Computed values

## Sr2HfZrS5O in Cm
DFT (PBE) results
remark: doubtful: it includes the strain energy of another functional's geometry
energy of mixing from Sr2HfZrO6 and Sr2HfZrS6 in the I4/m structure: 28.00 meV/atom